the reaction Ni(CH2CHCH2)(Cp)* → Ni(cyclo[CCHCHCHCH])(CH2CHCH2)* + H* on Ni/Si-terminated NiSi(111) precovered with 2.6 N(CH3)2 per nm² (1.16 nm² surface supercell) was studied in rev-vdW-DF2 (remark: this method missed its lab check on clean surfaces' barriers; the layer rearranges into a higher form than its reference, and a lower one may exist; the barrier may be too high, as the path starts above the reactants' lowest state), where its Ea from the adsorbed reactant equals 1.10 eV.
the bond scission step c-[CCHCHCHCH]* → c-[CCCHCHCH]* + H* on the Sc/Si termination of ScSi(010) (lattice constants c < a < b) was studied in RPBE//rev-vdW-DF2, where its Ea from the adsorbed reactant equals 1.56 eV.
decomposition of adsorbed Ru(CH2CHCH2)2 to adsorbed Ru(CH2CHCH2) and adsorbed CH2CHCH2 on the Ru(0001) surface was studied in r²SCAN+rVV10//rev-vdW-DF2 (remark: the same calculation in rev-vdW-DF2 missed its lab check; close to its periodic image, so may depend on the cell's size), where its Ea from the adsorbed reactant equals 0.50 eV.
Within RPBE//rev-vdW-DF2, CH3CHCH2(ads) → CH3CHCH(ads) + H(ads) on Al-terminated D023-ZrAl3(110) is found to have an Ea from the adsorbed reactant of 1.30 eV and an apparent activation barrier, referenced to the gas-phase reactant of 0.96 eV.